Simulation summary

## hydroxylated monoclinic HfO2 (-111) facet with 2.3 terminal OH and 2.3 μ-OH groups per nm², O atom (in C9H21O3Ti; bonded to C and Ti) of the adsorbed product of the step O-H* + Ti(OiPr)4 → O-Ti(OiPr)3* + iPrOH, coverage 0.76 per nm²
PBEsol ΔSCF on r2SCAN+rVV10 geometries results
remark: not checked against measurements; the product may have lower forms
core-level O 1s binding-energy shift (relative to O bonded to C and Ti in gaseous Ti(OiPr)4): -0.01 eV

## hydroxylated anatase TiO2(001) slab with 4.7 terminally bound OH per nm² of surface, O atom (in HI2OTi; bonded to H and Ti, and to Ti of the surface; donating an H bond to O) of the adsorbed product of the step O-TiI3* + H2O → O-TiI2(OH)* + HI (earlier: TiI4 binds at O-H and loses I as HI), coverage 0.78 per nm²
PBEsol ΔSCF on r2SCAN+rVV10 geometries results
remark: not checked against measurements; the real surface's full reconstruction is left out; the product may have lower forms
core-level O 1s binding-energy shift (relative to O bonded to 2 H in gaseous H2O): -3.44 eV